gas-phase ion-pair formation e⁻ + InCl2(OtBu) → InCl(OtBu)⁺ + Cl⁻ + e⁻ by ωB97M-V//ωB97X-D3(BJ) (remark: not checked against measurements) → thermochemical threshold at 0 K 7.57 eV
bare ruthenium(0001), reaction C6H6N* + NH3 → aniline + NH2* at a full inhibitor layer of aniline (bound by aniline → C6H6N* + ½ H2; 1.9 per nm²), slab cell with a surface area of 1.57 nm² by r2SCAN+rVV10 → ZPE correction to ETS (reference: separated reactants) 0.00 eV
the product complex of the gas-phase ligand exchange GeH4 + AlCl3 → GeH3Cl + AlHCl2, singlet by r2SCAN-D4//ωB97X-D3(BJ) (remark: not checked against measurements) → enthalpy minus the summed enthalpies of the isolated reactants, all at 298 K 30.5 kJ mol⁻¹
Hf(NH2)Cl adsorbed on Hf/N-terminated HfN(100) by rev-vdW-DF2 (remark: the program warned about an electronic state) → adsorbate net charge from Bader charge analysis -0.30 e, adsorbate-induced work function change, one adsorbate per 1.03 nm² 0.11 eV, top harmonic vibrational frequency of the adsorbed species 3396 1/cm
gas-phase reaction RuOF2 → RuOF + F by ωB97M-V//PBE0-D3(BJ) (remark: not checked against measurements; a ground state's spin is unsure) → enthalpy change for the reaction at 298 K 403.5 kJ mol⁻¹
BCl⁺ formation from gaseous BHCl⁺ by neutral loss of H by ωB97M-V//ωB97X-D3(BJ) (remark: not checked against measurements) → dissociation energy at 0 K 5.10 eV
zirconium trialuminide (I4/mmm), random distribution of interstitial oxygen, tetragonal D0_23, ratio of defects to lattice sites 5.8:100 by GGA-PBEsol → closest O···O contact 2.57 Å, minimum interatomic distance r_min for O-Zr pairs 2.14 Å, minimum interatomic distance r_min for O-Al pairs 1.79 Å, closest Zr···Zr contact 3.77 Å, minimum interatomic distance r_min for Zr-Al pairs 2.73 Å, closest Al···Al contact 2.62 Å
alpha-quartz silicon(IV) oxide (P3₂21), substitutional iron on the silicon site (Fe(Si)), charge +1, spin 3/2, about C2 symmetry, nucleus: Si with 4 O at 1.60 to 1.69 Å, 3.13 Å from the atom with the most spin, mean of 2 alike by HSE (remark: the isotropic part lacks core polarization) → weakest principal silicon-29 hyperfine coupling -5.47 MHz, median-magnitude eigenvalue of A(²⁹Si) -5.60 MHz, ²⁹Si HF tensor principal value Aii (largest in magnitude) -8.17 MHz
tetragonal P42/nmc ZrO₂ with Ga substituting 3.12% of the cation sites and F substituting 1.56% of the anion sites, zero stress, one Zr₃₁GaO₆₃F special quasirandom structure (SQS) by DFT-LDA (remark: the same calculation in r2SCAN+rVV10 missed its lab check) → total energy relative to the ferroelectric orthorhombic phase (Pca21) 1.2 meV per formula unit
aqueous cleavage of the Zn-O bond of Zn(OH)(H2O)2-OSn(OH)3 (a cluster model of an oxide of In, Ga, Zn or Sn, such as IGZO or ITO) by acid hydrolysis with H3O⁺, 3 more waters included explicitly, 1 mol dm⁻³ etchant, proceeds by hydrolysis by ωB97M-V/SMD//B3LYP-D4 (remark: this method missed its lab check; includes the metal's uptake of water; the metal may hold too few waters; forms with a further bridge, which can be much lower, were left out) → electronic energy change from isolated reactants to the transition state for zinc–oxygen bond cleavage -183.5 kJ mol⁻¹, electronic energy of the exit-channel complex relative to the separated-reactant asymptote -185.8 kJ mol⁻¹
SiH₄ adsorbed on amorphous Al₂O₃ with 7.2 F per nm², molecular adsorption, coverage 0.90 nm⁻² by ωB97M-V//r2SCAN+rVV10 (remark: not checked against measurements; one small patch, and a learned potential made the glass; the surface is metastable, as it has a lower form) → electronic adsorption energy ΔE_ads, exothermic negative -0.46 eV
otherwise bare Si(001)-(2×1) strained −1.5% in plane, reaction GeH3* → GeH2* + H* (decomposition of an adsorbed fragment; the group's H moves to a surface Si atom that is three or more bonds from its site, and its Ge atom bonds to a surface Si atom that is bonded to its site) at the two atoms of one dimer (Si-GeH3 and Si-H), lateral cell area of 2.29 nm² by rev-vdW-DF2//r2SCAN+rVV10 (remark: not checked against measurements; a bare dimer is flat rather than buckled in some state) → best-site reaction energy to the product, among the sites sampled -0.41 eV
isolated He⁰–Pb⁰ atom pair, lowest state identified, atoms colliding head-on, vs. initial relative kinetic energy by scalar-relativistic Hartree-Fock (remark: not checked against measurements) → closest-approach distance at 300 eV 0.4954 Å, closest-approach distance at 1000 eV 0.3132 Å, closest-approach distance at 3000 eV 0.1893 Å
hydroxylated monoclinic HfO2(-111), with 2.3 terminal OH and 2.3 bridging OH per nm², C atom (in C6H17HfN2O; bonded to 2 H, N and C; one of 2 alike) of the adsorbed product of the step O-Hf(NEtMe)3* + H2O → O-Hf(NEtMe)2(OH)* + HNEtMe (earlier: Hf(NEtMe)4 binds at O-H and loses NEtMe as HNEtMe), coverage 0.76 per nm² by HSE06 ΔSCF on r2SCAN+rVV10 geometries (remark: its lab check passed, but had no case like this; the product may have lower forms) → carbon 1s ionisation energy referred to the adsorbate-free surface's vacuum level after calibration against a single measured line 290.81 eV
one Ca atom on free-standing monolayer h-BN with a 21.8° tilt boundary of pentagons and heptagons, with N-N bonds by RPBE on r2SCAN+rVV10 geometries (remark: the same calculation in r2SCAN+rVV10 missed its lab check) → binding strength at the deepest site, measured from the isolated atom (positive if bound) 1.87 eV, penetration transition-state energy vs. free atom 2.11 eV, ΔE at the most stable site, relative to an adatom on the defect-free sheet -1.97 eV, ETS for penetration vs. adatom on the pristine sheet 2.01 eV
gas-phase ion-pair formation e⁻ + ZnEt(OSiH3) → ZnEt⁺ + SiH3O⁻ + e⁻ by CCSD(T)//ωB97X-D3(BJ) (remark: not checked against measurements) → thermochemical threshold at 0 K 8.53 eV
aqueous Si-N bond scission in Si(NH₂)₂(OH)-N(SiH₃)₂ (a cluster representing silicon nitride) by HF in the presence of H₃O⁺, associative mechanism, 3 additional explicit waters, preformed etchant complex at 1 mol/L by ωB97M-V/C-PCM//B3LYP-D4 (remark: this method missed its lab check) → relative Gibbs energy of intermediate 3 (adduct, 25 °C, separated reactants = 0) -106.8 kJ mol⁻¹, Gibbs free energy of the fourth intermediate (adduct) relative to the separated reactants at 25 °C -92.8 kJ mol⁻¹, Gibbs free energy of the fifth transition state (2 H transfers) relative to the separated reactants at 25 °C -57.2 kJ mol⁻¹, Gibbs free energy of the fifth intermediate (adduct) relative to the separated reactants at 25 °C -115.4 kJ mol⁻¹, G_rel of the 6th TS (Si–N bond scission, T = 25 °C, zero at separated reactants) -95.6 kJ mol⁻¹, free energy of the product complex with respect to the isolated reactants at 25 °C -152.2 kJ mol⁻¹
2L WSi₂N₄ (parallel, AbBcBbA BcCaCcB), stacking written from the bottom layer up, anion sites capitalized by HSE06 on r2SCAN+rVV10 geometries (remark: not checked against measurements) → vacuum-aligned VBM at Γ (upper-side vacuum) -5.420 eV, layer-resolved VBM weight (layer 1, numbered bottom to top) 92 %, layer-resolved VBM weight (layer 2, numbered bottom to top) 8 %, EC(K) − E_vac,top -2.824 eV, layer-projected weight of the conduction band minimum (CBM) on layer 1 from the bottom 0.00 %, layer-projected weight of the conduction band minimum (CBM) on layer 2 from the bottom 100 %
free-standing (0001) film of 6 cation layers cut from hexagonal (P-3m1) La2O3, bare slab, Miller indices for a 3.9 × 3.9 × 6.1 Å cell by HSE06 on r2SCAN+rVV10 geometries (remark: not checked against measurements) → E_surf (mean of both faces) 0.72 J m-2, energy relative to the bulk hexagonal (P-3m1) phase 201.5 meV per cation, unsigned vacuum potential jump ΔV_vac between opposite faces 0.00 eV
amorphous In-Ga-Zn-O (In:Ga:Zn = 5:1:3), O atom (bonded to 2 In and 2 Zn; 3.55 Å from the defect) at interstitial H (charge -1; as H on metal; nearest metals Zn at 1.7 Å, Zn at 1.8 Å, Zn at 1.9 Å, In at 3.3 Å and In at 3.3 Å) by r²SCAN (remark: not checked against measurements; a learned potential made the glass; usually not the lowest form at this charge; without the cell's charged background, about 0.2 eV higher per unit of positive charge; with the core hole its sign may differ) → initial-state ΔBE(O 1s) vs. the O mean in the defect-free film -0.26 eV, initial-state oxygen 1s core-electron binding energy minus that of the same atom without the defect -0.10 eV
intermediate in the insertion Ti(CH₃)Cl₃(g) + SiH₂(g) → Ti(SiH₂Cl)(CH₃)Cl₂(g), total spin 0, having both the existing and the new bonds by ωB97X-D3(BJ) → titanium–chlorine distance for the bond that the reaction cleaves 2.57 Å, Mayer bond order (MBO) of the Ti–Cl bond cleaved during the reaction 0.42, Ti–Si distance (bond formed in the reaction) 2.45 Å, titanium-silicon bond order from Mayer analysis for the bond that the reaction forms 0.88, Si–Cl distance (bond formed in the reaction) 2.14 Å, silicon-chlorine bond order from Mayer analysis for the bond that the reaction forms 0.88
MoOCl₄ adsorbate on a bare m-WO₃(001) slab, molecular adsorption, coverage 0.92 nm⁻² by RPBE-D3//r2SCAN+rVV10 (remark: not checked against measurements) → electronic adsorption energy ΔE_ads, exothermic negative -0.78 eV
gas-phase silyl-transfer TS leading from the reactants YCl₃ and Si₂H₆ to the products Y(SiH₃)Cl₂ and SiH₃Cl, S = 0 pathway by ωB97X-D3(BJ) → imaginary-mode wavenumber (magnitude) 157 1/cm, Y–Si distance for the extra bond between the two reactants 3.25 Å, Y–Si Mayer BO (additional inter-reactant bond) 0.14, Y–H distance for the extra bond between the two reactants 2.35 Å, Y–H Mayer BO (additional inter-reactant bond) 0.20, overall charge on the first reactant's atoms by Hirshfeld (stockholder) partitioning -0.04 e
IGZO (R3m), substitutional cadmium on the gallium site (Cd(Ga)), atoms exchanged with reservoirs of the pure elements by rev-vdW-DF2 with HSE06 band edges (remark: not converged with the cell's size; not checked against measurements) → E_form (EF at midgap) 3.79 eV, defect charge state q (EF at midgap) -1 e